First-principles data

Compound  Symmetry  System  Method  Theoretical electronic band gap [eV]
Ge2 Mg2 Se1 Te3  P4/mmm, No. 123  -  LDA  0.00
M-type LuTaO$_{4}$  -  -  PBEsol  3.93
CdZnTe2  R3m  -  RPBE  0.76
Ba2H3NO6  P-62m  -  WC  2.42
Ga1 N3 Sc1 Y1  P3m1, No. 156  -  GW (G0W0 from PBE)  1.59
As1 Nb1 O4  Pmn2$_{1}$, No. 31  +2.4% axial strain in the [001] direction  HSE06@PBE  4.12
Mo1 N1 W1  R3m, No. 160  -  PW91  0.00
ordered Zr$_{0.75}$Ti$_{0.25}$O$_{2}$  Pm$\bar{3}$m, No. 221  -  HSE06  3.21
Ba1 Li4 N2  I4$_{1}$/amd, No. 141  (110)-plane biaxial strain: +1%  LAK  1.19
Ge1 S1  -  two-dimensional (2D) nanosheet, strained +0.75% along both in-plane axes  HSE06@PBE  2.54
Na$_{2}$H$_{3}$CO$_{4}$F  P2$_{1}$/m, No. 11  -  HSE06@PBE  7.16
Ca2TaO4  Cmce  -  r2SCAN  0.00
Ca1 Cd1 I1 Sb1  Pmm2, No. 25  1 GPa  PBEsol  1.15
Cs1 Pt3 Rb1 S4  Cmcm, No. 63  -  HSE06@PBE  2.54
Ge1 Si5 W3  Fmm2, No. 42  -  r²SCAN+D3(BJ)-ATM  0.00
C2 Si1 Ta1  Pm, No. 6  -2.25% [001] uniaxial strain, lateral dimensions fixed  rev-vdW-DF2  0.00